crystal & space group & system & functional & remark & result & measured \\
\hline
TaC & F-43m & (110) surface, 15.3 Å film & LDA & - & electron work function 4.39 eV & TaC (Fm-3m): work function = 3.93 eV (298 K) \\
Sn4S7Se & R3m & neutral S-on-Sn antisite (next to 6 S), 24-atom cell, from the pure elements & PET-OMAD-S (machine-learned potential) & - & defect formation enthalpy ΔH$_f$ 2.69 eV & - \\
HfZrTi2W8 & P3m1 & Nb substituting for Ti (next to 1 Hf, 3 Ti and 12 W), 16.7% Nb & PBE & - & density of states within about 0.4 eV of the Fermi energy 0.577 states/eV per atom & - \\
GaAl$_2$As$_3$ (100) & I$\bar{4}$m2, #119 & thickness t = 6.0 Å & PBE & - & IP 5.22 eV & - \\
Si3Ge5 & P-43m & - & AM05 & - & cell volume per atom 21.9 Å^3/atom & - \\
Pb$_5$SeTe$_4$ & I4/mmm, #139 & - & PET-MAD-S 1.6 (machine-learned potential) & - & cell volume per atom 34.1 Å^3/atom & - \\
LaBiO$_2$I$_2$ & P4mm, #99 & isolated sheet, 3 monolayers & PBE+D3(BJ) & doubtful & E$_{vac}$ − E$_{CBM}$ 5.54 eV & - \\
Si$_2$GeSn (11$\bar{2}$0) & R3m, #160 & slab thickness 8.2 Å, H-passivated & PBE & - & E$_{vac}$ − E$_{CBM}$ 3.47 eV & - \\
K$_2$Na$_3$Cl$_5$ (100) & I4/mmm, #139 & thickness t = 8.4 Å & r2SCAN & - & theoretical bandgap energy 5.07 eV & - \\
LaYTa2O8 & C2 & - & PBEsol & - & hole eff. mass (directional harmonic avg.) 2.086 m₀ & - \\
W$_2$S$_3$Se & Pm, #6 & isolated sheet, number of layers: 1 & HSE06@PBE & - & theoretical bandgap energy 2.36 eV & - \\
Bi$_2$Sb$_2$SeS$_3$Te$_2$ & - & isolated sheet & PBEsol & - & E$_{vac}$ − E$_{CBM}$ 4.85 eV & - \\